Computed values

We ran HSE06 on Ti2NiAl3 [R-3m, #166] (cell parameters taken from Ti2PdAl3) and found that its lowest zone-center optical phonon frequency (negative if imaginary) is 105.2 cm⁻¹.

When CuGePS [R3m, #160] is calculated with PBEsol, the lowest zone-center optical phonon frequency (negative if imaginary) is 71.91 cm⁻¹.

When LuGaO3 [Imma, #74] (cell parameters taken from LuAlO3) is calculated with HSE06, the computed Eg is 6.2 eV.

When Rb3AgI4 [Cmmm, #65] is calculated with r2SCAN, the lowest zone-center optical phonon frequency (negative if imaginary) is -39.58 cm⁻¹, the relative permittivity εr (electronic contribution, averaged over directions) is 3.063 and the directionally averaged long-wavelength refractive index is 1.750.

When Nb2C [P-3m1, #164] (+0.8% isotropic strain within the (10-10) plane) is calculated with AM05, the mean density of states in a window of roughly ±0.2 eV centred on EF is 0.425 states/eV per atom, the Fermi velocity averaged over the Fermi surface is 3.683 10⁵ m/s, the strain-induced change in total energy is 0.379 meV/atom and the mean in-plane stress (negative in compression) is 2.068 GPa.

When LiOsF6 [R-3, #148] is calculated with PBEsol, the heat of formation is -2.1 eV/atom.

We ran PBE0-1/3 on KBaSb [P63/mmc] and found that its computed Eg is 1.8 eV.

We ran r2SCAN on NaLiPbGeS4 [I-4] and found that its heat of formation is -0.9 eV/atom.

When TiTaV2Ge2 [P4mm] is calculated with PBEsol, the cell volume per atom is 15 Å^3/atom.

When WZrSi2 [P21/m] is calculated with HSE06, the mean density of states in a window of roughly ±0.2 eV centred on EF is 0.213 states/eV per atom.

We ran r2SCAN on chalcopyrite CuAlSe2 [I-42d] and found that its c44 is 43.12 GPa, its highest Gamma-point phonon wavenumber of the calculated cell is 368.4 cm⁻¹, its Poisson's ratio (Voigt–Reuss–Hill average) is 0.309, its isotropic aggregate VP is 4.881 km/s, its transverse acoustic velocity vT in polycrystalline form is 2.567 km/s and its ΘD (elastic) is 306.9 K.

When MgInAlSe4 [I-4, #82] is calculated with WC, the computed Eg is 1.7 eV.